DFT results

| Compound | Symmetry | System | Method | Calculated energy band gap [eV] |
|---|---|---|---|---|
| Bi2O2Te | I4/mmm | +3% uniaxial strain along [001] | HSE06 | 0.00 |
| AuPd2Sn | P3m1 | - | LDA | 0.00 |